Calculated properties

I41/amd ZrSiO4(110) on Fm-3m CoO(100) by r²SCAN+rVV10 => work of separation per unit area 1.06 J m⁻², minimum distance across the interface d_min 2.06 angstrom, interfacial dipole 0.78 eV
VRh in contact with 4H-SiC (0001) by DFT-r2SCAN => energy per unit interface area 0.51 J m⁻²
TaB2 on Ge(110) by r²SCAN with HSE06 band edges (remark: this method failed its lab check) => n-SBH 0.44 eV, p-SBH 0.21 eV
Ni3B in contact with AlGaN2 (0001) by DFT-r2SCAN => energy per unit interface area 2.11 J m⁻²